Simulation summary

LAK run on O interstitial in a TiN(001)/monoclinic HfO2(010)/TiN(001) stack, in monoclinic HfO2, 6.4 Å from the outermost electrode plane at interface 1, 9.4×10¹³ cm⁻² (remark: one site in one model; the defect moves or rebonds away from this site; includes another atom's leaving its site; includes a wider rearrangement of the stack; a lone defect's would differ; only one void was searched; not checked against measurements) finished: ΔE_f at the gate-electrode Fermi level, O2 molecules as reference = -5.95 eV